compound & system & functional & remark & result \\
\hline
SiH$_3$-SiH$_3$ + F⁻ in water, Si-Si bond cleavage (cluster model of silicon) & microsolvated by 2 extra waters, 1 mol/L etchant, associative route & r²SCAN-D4/SMD//B3LYP-D4 & this method missed its lab check; no saddle was found, so a constrained structure stands in for it & ΔG(TS3, Si–O formation) vs. separated reactants at 25 °C 79.5 kJ/mol \\
aqueous cleavage of the Si-P bond of SiH2(OH)-PH2 (a cluster model of phosphorus-doped silicon) by HF with H3O⁺ & microsolvated by 3 additional H2O, c(preassociated etchant) = 1 mol/L, associative path & ωB97M-V/SMD//B3LYP-D4 & this method missed its lab check; no saddle was found, so a constrained structure stands in for it; in ωB97M-V/SMD it lies below a neighboring minimum, so is no barrier from that side & ΔG(TS3, Si–O formation) vs. separated reactants at 25 °C -1.2 kJ/mol \\
breaking of the Si-Ge bond in a cluster model of SiGe, Si(GeH$_3$)$_2$(OH)-GeH$_3$, by HF with H$_3$O⁺ participation in the aqueous phase & microsolvated by 3 additional H2O, c(preassociated etchant) = 1 mol/L, associative path & PBE0-D3(BJ)/SMD//B3LYP-D4 & this method missed its lab check; in ωB97M-V/SMD it lies below a neighboring minimum, so is no barrier from that side & Gibbs free energy change at 25 °C from the separated reactants to the third transition state (2 H transfers) 83.6 kJ/mol \\
the aqueous cleavage of the Si-N bond of Si(NH2)2(OH)-NHSiH3 (a cluster model of silicon nitride) by OH⁻ & 6 further explicit waters, etchant at 1 mol/L, associative path & ωB97M-V/C-PCM//B3LYP-D4 & this method missed its lab check; in ωB97M-V/SMD it lies below a neighboring minimum, so is no barrier from that side & Gibbs free energy of TS3 (H transfer) relative to the separated reactants at 25 °C 11.6 kJ/mol \\
Al-P bond breaking by HF(aq) in AlP modeled as an Al(OH)$_2$(H$_2$O)-PH$_2$ cluster & 3 additional explicit water molecules, 1 M etchant, pathway in which the metal first binds the incoming group & ωB97M-V/SMD//B3LYP-D4 & this method missed its lab check; no saddle was found, so a constrained structure stands in for it; includes the metal's uptake of water; the metal may hold too few waters & ΔG‡ for Al-P bond cleavage via TS3 measured from the separated reactants at 25 °C -99.5 kJ/mol \\
F⁻-induced Y–O bond scission in the Y$_2$O$_3$ model cluster YF$_2$(H$_2$O)-OY(OH)$_2$(H$_2$O) in water & 3 additional explicit water molecules, 1 M etchant, pathway in which the metal first binds the incoming group & ωB97M-V/C-PCM//B3LYP-D4 & this method missed its lab check; in ωB97M-V/SMD it lies below a neighboring minimum, so is no barrier from that side; includes the metal's uptake of water; the metal may hold too few waters; forms with a further bridge, which can be much lower, were left out & ΔG‡ for Y-O bond cleavage via TS3 measured from the separated reactants at 25 °C -124.7 kJ/mol \\
the aqueous cleavage of the Nb-O bond of NbO(OH)2-ONbO(OH)2 (a cluster model of Nb2O5) by HF2⁻ & 3 further explicit waters, etchant at 1 mol/L, a path on which the metal first binds the new group & PBE0-D3(BJ)/SMD//B3LYP-D4 & this method missed its lab check; no saddle was found, so a constrained structure stands in for it; includes the metal's uptake of water; the metal may hold too few waters; forms with a further bridge, which can be much lower, were left out & ΔG‡ for Nb-O bond cleavage via TS3 measured from the separated reactants at 25 °C -31.8 kJ/mol \\
Si-O hydrolysis of SiF$_3$-OTi(OH)$_3$(aq) by H2O (Ti silicate cluster) & associative pathway in pure water, 3 extra explicit H2O & PBE0-D3(BJ)/SMD//B3LYP-D4 & this method missed its lab check; the vibrations don't confirm a saddle; includes the metal's uptake of water; the metal may hold too few waters; forms with a further bridge, which can be much lower, were left out & ΔG‡ for Si-O bond cleavage via TS3 measured from the separated reactants at 25 °C 50.7 kJ/mol \\